Simulation summary

At the PBE0-D3(BJ) on r2SCAN+rVV10 geometries level, the reaction In-O + NH3 → In-NH2 + H-O of one molecule with one In-O bond in amorphous phase of InGaZnO$_4$ (at one 2.09 Å bond picked for a low transition state, with the attacked In bonded to 5 O, and the leaving O to 1 Zn and 2 In at angles of 93° and 132° to the bond) (remark: the same calculation in r2SCAN+rVV10 missed its lab check on reaction energies; a learned potential made the glass; other bonds change too; the search is unsure in glasses with a metal; includes a lasting rearrangement of the glass) shows a reaction energy relative to the gas-phase molecule and the pristine glass (negative = exothermic) of 0.12 eV.